Compound; System; Method; Remark; Shortest hydrogen bond donated by the adsorbate's F-H group, H···N distance [angstrom]; Largest Δr(F–H) upon adsorption [angstrom]
HF adsorbed on α-cristobalite SiO2(101) with 4.9 NH2 per nm²; coverage 0.61 per nm², intact; r²SCAN+rVV10; the surface is metastable, as it has a lower form; 1.50; 0.092